Simulation summary

Cu substituting for Mo at the (103)[010] symmetric tilt grain boundary in C11b MoSi2, one solute atom per 0.99 nm²
functional: DFT (r2SCAN)
remark: not checked against measurements
Rice-Wang strengthening energy per solute atom (positive = strengthening, negative = embrittling), solute in its most stable site on either fracture surface: -2.33 eV
ΔW_sep (solute at its lowest-energy fracture-surface site): -0.38 J/m²
E_seg^FS (substitutional in bulk MoSi₂ → lowest-energy site on either fracture surface, negative = bound): -3.00 eV

cubic yttrium oxide, complex of a substitutional F impurity at the O site and a vacant Y site, charge -1, spin 1/2, on the Y site with 6 O at a mean 2.28 Å, about C1 symmetry, nucleus: O with 3 Y at 2.15 to 2.21 Å, 3.19 Å from the atom with the most spin
functional: DD-PBE0 on HSE06 geometries
remark: this charge is never the stable one
isotropic hyperfine parameter a for ¹⁷O: -3.08 MHz
electron–nuclear dipolar coupling constant T for ¹⁷O (A∥ = A_iso + 2T): -3.59 MHz
C_Q(¹⁷O): -1.38 MHz
local spin population from Voronoi analysis: 0.020 electrons

W(110), with half a layer of O in threefold hollows (2×1), Cl atom (in ClMoO2; bonded to Mo) of the adsorbed product of the step MoO2Cl2 → MoO2Cl* + Cl*, coverage 0.88 per nm²
functional: PBEsol ΔSCF on r2SCAN+rVV10 geometries
remark: its lab check passed, but had no case like this; the product may have lower forms
Cl 2p3/2 BE (vs. E_F, one-point calibration to experiment): 198.25 eV

wurtzite AlN (P63mc), B on Al's site next to Zr on Al's site, charge +1, atom: Zr with 5 N at 2.03 to 2.86 Å, part of the defect
functional: PBEsol ΔSCF on r2SCAN geometries
remark: such values missed their lab check, which had only other elements
Zr 3d BE shift referenced to the zirconium-on-aluminum defect with charge +1: -0.02 eV

amorphous oxide of In and Zn in the atomic ratio 2:1, O atom (neighbours In at 2.15 Å (which has 6 O), In at 2.16 Å (5 O), In at 2.22 Å (6 O), Zn at 2.39 Å (5 O)), pristine, quenched model 5
functional: DFT (r2SCAN)
remark: not checked against measurements; a learned potential made the glass
initial-state chemical shift of the O 1s binding energy from its mean in the defect-free film: -0.34 eV

one Ir atom filling a single Ru vacancy in the uppermost plane of the Al/Ru-terminated RuAl (110) facet
functional: rev-vdW-DF2
h_Ir above the clean-surface top atomic plane: -0.07 Å
distance of Ir from the ideal lattice position: 0.05 Å
nearest-neighbor Ir–Al distance: 2.56 Å
nearest-neighbor Ir–Ru distance: 2.96 Å
net Bader charge of Ir: -2.20 e
largest atomic displacement in the host lattice: 0.02 Å

the reaction AlCl2F* → AlClF* + Cl* on Al-terminated Ni2Al3(10-11)
functional: rev-vdW-DF2
Al-Cl bond length in the transition state (breaking bond): 3.27 Å
imaginary frequency of the transition state (magnitude, rigid slab): 73 cm^-1
net QTAIM charge on the adsorbate in the transition state: -1.60 e
zero-point vibrational energy correction to the forward reaction barrier: -0.02 eV

ligand exchange Mo(N(CH₃)₂)4 + Al(CH₃)₃ → Mo(N(CH₃)₂)3(CH₃) + Al(N(CH₃)₂)(CH₃)₂ in the gas phase
functional: ωB97M-V//ωB97X-D3(BJ)
Eckart κ(T) for the highest transition state at T = 100 °C: 1
Eckart κ(T) for the highest transition state at T = 200 °C: 1
Eckart κ(T) for the highest transition state at T = 300 °C: 1
Eckart κ(T) for the highest transition state at T = 400 °C: 1

short-circuited RhAl(001)/wz-Ga₀.₆₇Sc₀.₃₃N(0001)/RhAl(001) heterostructure with each electrode terminated by its Al plane, 8 cation layers, cation-ordered alloy with the minority species in zigzag chains, CsCl-structured RhAl strained into lattice match with the film, sharp-interface monodomain model
functional: PBEsol on r2SCAN+rVV10 geometries
remark: not checked against measurements
normal component of the electric field within the film (negative if directed against the polarisation): 6.2 MV/cm

amorphous In-Ga-Zn oxide (In:Ga:Zn = 10:1:1), H on metal at an O vacancy holding one H (charge +1)
functional: HSE06 on r2SCAN geometries
remark: such values missed their lab check, which had only other elements; a learned potential made the glass; some sites aren't minima in HSE06
²H nuclear quadrupole coupling constant C_Q (mean absolute value, 21 sites): 0.054 MHz
lower end of the range of ²H C_Q magnitudes at 21 sites: 0.025 MHz
largest absolute ²H quadrupole coupling constant C_Q among 21 sites: 0.068 MHz
1σ scatter of absolute ²H C_Q values over 21 sites: 0.013 MHz
average of abs(C_Q) for hydrogen-2 over the 13 sites where it is bound to 2 In: 0.052 MHz
⟨abs(C_Q)⟩ of ²H over 4 sites bonded to 1 In and 1 Ga: 0.063 MHz

bare anatase TiO2(101), reaction Ti(OiPr)4 → Ti(OiPr)3* + OiPr* (dissociative adsorption), 1.16 nm² cell
functional: rev-vdW-DF2//r2SCAN+rVV10
remark: r2SCAN+rVV10 missed its lab check on barriers; a higher saddle may lie on the way; crowded by its periodic images; the saddle covers only a later part of the step
activation energy from the adsorbed state: 0.08 eV
ΔE‡ measured from the infinitely separated reactants: -2.00 eV
overall reaction barrier, maximum energy rise from any state to a subsequent state: 0.08 eV

bond scission SiH₂Cl₂* → SiHCl₂* + H* on the δ-Ni₂Si(100) slab (b < a < c) terminated in Ni and precovered with 22.9 Ni per nm², slab cell with a surface area of 1.05 nm²
functional: r2SCAN+rVV10//rev-vdW-DF2
remark: the same calculation in rev-vdW-DF2 missed its lab check on clean surfaces' barriers; may include the slab's own magnetism; an adsorbed state may be short-lived; it may split as it lands; the saddle is mainly another motion than the bond's breaking
E_a from the adsorbed reactant: 0.07 eV

WCl5 adsorbed on bare Al(111), coverage 0.91 per nm², intact
functional: r2SCAN+rVV10
remark: this method missed its lab check
energy of adsorption, negative when adsorption is favorable: -2.90 eV

amorphous In-Ga-Zn-O (In:Ga:Zn = 3:1:1), O atom (bonded to 1 In and 2 Ga; 2.78 Å from the defect) at an O vacancy holding two H (charge +2; as one H on metal and a hydroxyl; the missing O was bonded to 2 In and 1 Ga; nearest metals Ga at 1.7 Å, In at 2.3 Å, In at 2.9 Å, In at 3.3 Å and Zn at 3.4 Å)
functional: DFT (r2SCAN)
remark: such values missed their lab check; a learned potential made the glass; includes a lasting rearrangement of the glass
C_Q (e²qQ/h) of ¹⁷O: 3.05 MHz
quadrupolar asymmetry parameter η_Q: 0.73

hexagonal gallium nitride, complex of a substitutional Mn impurity at the Ga site and a native N interstitial, charge 0, spin 5/2, about C1 symmetry, nucleus: N with 1 N at 1.30 Å, 1 Ga at 1.85 Å and 1 Mn at 1.89 Å, part of the defect, 1.89 Å from the atom with the most spin
functional: hybrid DFT (HSE06)
remark: a state with opposed spins is lower; not HSE06's ground state
p contribution to the site's PAW-sphere spin magnetisation: 0.333 electrons

MgO (Fm-3m), B on Mg's site next to interstitial H, charge +1, spin 1/2, about Cs symmetry, nucleus: Mg with 6 O at 2.03 to 2.12 Å and 1 B at 2.52 Å, 2.52 Å from the atom with the most spin, mean of 2 alike
functional: PBEsol on HSE06 geometries
remark: this charge is never the stable one
²⁵Mg nuclear quadrupole coupling constant: -0.62 MHz
local spin population from Voronoi analysis: 0.004 electrons